Calculated properties

Fe<sub>4</sub>HfSc (P6<sub>3</sub>mc, hexagonal) | DFT-r2SCAN | largest atomic moment: 2.54 μB | magnetisation: 0.95 T | size of the spin polarisation at Fermi level: 28 % | lead of parallel spins over the best other order: 142 meV per magnetic atom
CuNi<sub>4</sub>Hf (R3m, rhombohedral) | DFT-r2SCAN (remark: the magnetic order is undecided) | largest atomic moment: 0.17 μB | magnetisation: 0.03 T | size of the spin polarisation at Fermi level: 30 % | lead of parallel spins over the best other order: 0.0 meV per magnetic atom
W<sub>4</sub>Li<sub>15</sub>O<sub>20</sub> (P-1, triclinic) | r2SCAN+U (remark: the magnetic order is undecided) | largest atomic moment: 0.58 μB | magnetisation: 0.03 T | lead of parallel spins over the best other order: 0.0 meV per magnetic atom
Fe<sub>2</sub>SiB<sub>2</sub> (P4/mbm, tetragonal) | DFT-r2SCAN | largest atomic moment: 1.58 μB | magnetisation: 0.87 T | size of the spin polarisation at Fermi level: 32 % | lead of parallel spins over the best other order: 35 meV per magnetic atom
MoTaThO<sub>6</sub> (Pna2<sub>1</sub>, orthorhombic) | r2SCAN+U+rVV10 | largest atomic moment: 1.70 μB | magnetisation: 0.00 T | lead of parallel spins over the best other order: -2 meV per magnetic atom
ScDy<sub>2</sub>Si<sub>2</sub> (P4/mbm, tetragonal) | DFT-r2SCAN (remark: 4f moments left out) | largest atomic moment: 0.17 μB | magnetisation: 0.06 T | size of the spin polarisation at Fermi level: 7 %
Pd<sub>6</sub>WTi (P6<sub>3</sub>/mmc, hexagonal) | DFT-r2SCAN | largest atomic moment: 0.25 μB | magnetisation: 0.00 T | size of the spin polarisation at Fermi level: 31 %
AgNb2O6 (Pbcn) | DFT-r2SCAN | largest atomic moment: 0.48 μB | magnetisation: 0.00 T | lead of parallel spins over the best other order: -7 meV per magnetic atom
FeMnYO<sub>4</sub> (P2<sub>1</sub>/c, monoclinic) | DFT-r2SCAN | largest atomic moment: 3.81 μB | magnetisation: 0.00 T | lead of parallel spins over the best other order: -216 meV per magnetic atom
MoK<sub>2</sub>Si<sub>3</sub>O<sub>9</sub> (P-1, triclinic) | r2SCAN+U (remark: the magnetic order is undecided) | largest atomic moment: 1.14 μB | magnetisation: 0.11 T | lead of parallel spins over the best other order: 0.0 meV per magnetic atom
Mn<sub>5</sub>Si<sub>3</sub>C (P6<sub>3</sub>/mcm, hexagonal) | DFT-r2SCAN | largest atomic moment: 2.56 μB | magnetisation: 1.38 T | size of the spin polarisation at Fermi level: 44 % | lead of parallel spins over the best other order: 48 meV per magnetic atom
V<sub>2</sub>O (P2<sub>1</sub>/c, monoclinic) | DFT-r2SCAN | largest atomic moment: 1.15 μB | magnetisation: 0.00 T | size of the spin polarisation at Fermi level: 0.00 %
IrLaRb<sub>3</sub>O<sub>6</sub> (P6<sub>3</sub>/mmc, hexagonal) | DFT-r2SCAN | largest atomic moment: 1.12 μB | magnetisation: 0.00 T | lead of parallel spins over the best other order: -12 meV per magnetic atom
Ca<sub>4</sub>EuO<sub>10</sub>B<sub>3</sub> (Cm, monoclinic) | DFT-r2SCAN (remark: the magnetic order is undecided) | largest atomic moment: 5.93 μB | magnetisation: 0.31 T | lead of parallel spins over the best other order: 0.0 meV per magnetic atom
Zn<sub>2</sub>Fe<sub>3</sub>Se<sub>6</sub>O<sub>24</sub> (P-1, triclinic) | r2SCAN+U (remark: the magnetic order is undecided) | largest atomic moment: 4.03 μB | magnetisation: 0.29 T | lead of parallel spins over the best other order: 0.0 meV per magnetic atom
WInO<sub>3</sub> (Pm-3m, cubic) | DFT-r2SCAN (remark: the magnetic order is undecided) | largest atomic moment: 0.06 μB | magnetisation: 0.02 T | size of the spin polarisation at Fermi level: 3 % | lead of parallel spins over the best other order: 2 meV per magnetic atom